Computed values

HSE06 gives a (001)-oriented film of CeSbTe (about 9 Å thick, with S for the outermost Te) (remark: doubtful) an E_vac − E_CBM of 4.56 eV.

mBEEF gives the (100) surface of Ba2CdB2O6 [C2/m] (12.7 Å film) an E_vac − E_CBM of 1.29 eV.

PBEsol predicts that a (100)-oriented surface of CsNaTe [P4/nmm] (5.2 Å film) has an E_vac − E_CBM of 1.22 eV.

MS0 predicts that a (100)-oriented film of TaAsO5 (about 10 Å thick (on the ordered crystal's own axes), with S for the outermost O) has an E_vac − E_CBM of 4.90 eV.

HSE06 predicts that a (11-20)-oriented surface of YScCu2O4 [P-3m1] (8.4 Å film) has an E_vac − E_CBM of 1.40 eV.

LDA gives the (11-20) surface of CdHgS2 [R3m] (4.1 Å film) an E_vac − E_CBM of 3.89 eV.

LDA gives an isolated sheet of rhombohedral CrCl3 (1 layer) an E_vac − E_CBM of 5.12 eV.

HISS gives an isolated sheet of In3Ga3STe5 [Cm] (2 layers) (remark: doubtful) an E_vac − E_CBM of 3.78 eV.

r2SCAN predicts that a (100)-oriented surface of α-Mg2C3 (7.9 Å film) has an E_vac − E_CBM of 3.72 eV.

HSE06 gives a (100)-oriented surface of MgZn2Se3 [I-4m2] (10.1 Å film) an E_vac − E_CBM of 3.45 eV.

HISS+SOC gives a (100)-oriented surface of ordered InAs0.2Sb0.8 [I-4] (5.1 Å film) an E_vac − E_CBM of 4.22 eV.

WC predicts that a (001)-oriented surface of CsAlSe2 [C2/c] (16.6 Å film) has an E_vac − E_CBM of 2.48 eV.